DFT results

| Formula | Symmetry | System | Functional | Remark | Result |
|---|---|---|---|---|---|
| cubic CdSe(110) grown on cubic GeTe(100) | - | - | r2SCAN+rVV10 | - | work of separation 0.469 J/m²; shortest distance across 2.71 Å; interface dipole 0.343 eV |
| ZrRh3(100) grown on NiSb(10-10) | - | - | r2SCAN+rVV10 | - | work of separation 3.02 J/m²; shortest distance across 2.52 Å; contact potential 0.0688 eV |
| Cmcm V2B3(010) on Fm-3m TiN(100) | - | - | r2SCAN+rVV10 | - | work of separation 5.91 J/m²; shortest distance across 1.97 Å; contact potential 1.33 eV |
| Na2S(111)/BaCu2S2(001) interface | - | - | r2SCAN+rVV10 with HSE06 band edges | - | valence offset (film less substrate) -2.00 eV; conduction offset (film less substrate) -0.450 eV |
| TiMo3 | Immm | (112) surface | r2SCAN | - | surface energy 2.8 J/m² |
| Bi2O2Se(103) grown on InGaAs2(112) [zincblende (110)] | - | - | r2SCAN+rVV10 | - | work of separation 0.848 J/m²; shortest distance across 1.89 Å; interface dipole -0.316 eV |
| MgV2O6(001)/CaF2(111) interface | - | - | r2SCAN+rVV10 with HSE06 band edges | - | valence offset (film less substrate) 2.31 eV; conduction offset (film less substrate) -3.20 eV |
| Fm-3m CaS(100) on Pm-3m Na3OCl(100) | - | - | r2SCAN+rVV10 | - | work of separation 0.683 J/m²; shortest distance across 2.42 Å; interface dipole 1.12 eV |
| Y3Si5 contact to Si(111) | - | - | r2SCAN | - | interface energy 0.236 J/m² |
| Np2Ru3Si | R-3m | - | r2SCAN | - | smallest cell that fits diamond(001) within 2% 95 Å²; strain at the best simple match to diamond(001) 9.1 % |
| α-ThSi2-type lanthanum disilicide | - | - | r2SCAN | - | volume 22 Å³ per atom |
| In(101) grown on NbRh3(100) | - | - | r2SCAN+rVV10 | - | work of separation 3.53 J/m²; shortest distance across 2.68 Å; contact potential -0.617 eV |
| YI3(0001)/Ag3AsS4(010) interface | - | - | r2SCAN+rVV10 with HSE06 band edges | - | valence offset (film less substrate) -0.678 eV; conduction offset (film less substrate) 1.11 eV |
| Cs2PbCl6(110) grown on InP(110) | - | - | r2SCAN+rVV10 | - | work of separation 0.807 J/m²; shortest distance across 2.10 Å; interface dipole 0.490 eV |
| InxGa1−xSb (x = 0.0625)/AlxGa1−xSb (x = 0.0625), pseudomorphic on In0.1875Ga0.8125Sb(001) | - | - | HSE06 with spin–orbit coupling | - | electron barrier from the first layer into the second 0.0763 eV; hole barrier from the first layer into the second 0.0260 eV; calculated first layer's gap 0.375 eV; calculated second layer's gap 0.477 eV |
| SrCN2(01-12) grown on InSb(110) | - | - | r2SCAN+rVV10 | - | work of separation 0.367 J/m²; shortest distance across 2.28 Å; interface dipole -0.813 eV |
| NaCdAlF6 | Pnma | (111) face | r2SCAN | - | surface energy 0.6 J/m² |
| Zn(0001) bonded to Al2O3(0001) (corundum structure) | - | - | r2SCAN+rVV10 | - | spacing 2.28 Å |
| Y2Hf2O5Se2 | I4/mmm | - | r2SCAN+rVV10 | - | shear modulus 57 GPa; Young's modulus 149 GPa |
| CuGaTe2(110) grown on FeSi(110) | - | - | r2SCAN+rVV10 | - | work of separation 1.85 J/m²; shortest distance across 2.38 Å; interface dipole -0.883 eV |
| AlGaAs2(100) [zincblende (110)] grown on MgSiAs2(101) | - | - | r2SCAN+rVV10 | - | work of separation 0.988 J/m²; shortest distance across 2.37 Å; interface dipole 0.0587 eV |
| Cu(111) grown on PrCuS2(001) | - | - | r2SCAN+rVV10 | - | shortest distance across 2.21 Å; interface dipole 0.383 eV |
| Pm-3m LaMg(110) on I-42d CuBSe2(101) | - | - | r2SCAN+rVV10 | - | shortest distance across 2.55 Å; interface dipole -0.752 eV |
| I4/mmm NbGa3(112) on P2/c ScTaO4(110), fit 3 | - | - | r2SCAN+rVV10 | this method failed a lab check: work of separation | work of separation 0.933 J/m² |
| VN(100) grown on CoAl(110) | - | - | r2SCAN+rVV10 | - | work of separation 2.15 J/m²; shortest distance across 1.93 Å; contact potential -1.26 eV |
| P-3m1 HfS2(0001) on P63/m Si3N4(0001) | - | - | r2SCAN+rVV10 | - | work of separation 1.24 J/m²; shortest distance across 2.10 Å; interface dipole -0.411 eV |
| Ta2N(0001) deposited on LaBr3(10-10) | - | - | r2SCAN+rVV10 with HSE06 band edges | this method failed a lab check: a barrier's change between two metals on one substrate | electron barrier 1.53 eV; hole barrier 2.87 eV |
| β-W(110) grown on ScAlN2(110) [wurtzite (10-10)], lattice match 2 | - | - | r2SCAN+rVV10 | this method failed a lab check: work of separation | work of separation 3.47 J/m² |
| La contact to GaSb(100) | - | - | r2SCAN | - | interface energy -3.97 J/m² |
| a-HfO2–Zn interface | - | - | r2SCAN | a learned potential made the glass; this method failed a lab check: effective work function on HfO₂ | effective work function 3.87 eV |
| P-3m1 Ba3MgNb2O9(0001) on Pna21 CdP2(110) | - | - | r2SCAN+rVV10 with HSE06 band edges | - | valence offset (film less substrate) -1.92 eV; conduction offset (film less substrate) 0.218 eV |
| Fd-3m Si(111) on R-3m YOF(0001), fit 3 | - | - | r2SCAN+rVV10 with HSE06 band edges | - | valence offset (film less substrate) 3.98 eV; conduction offset (film less substrate) -1.57 eV |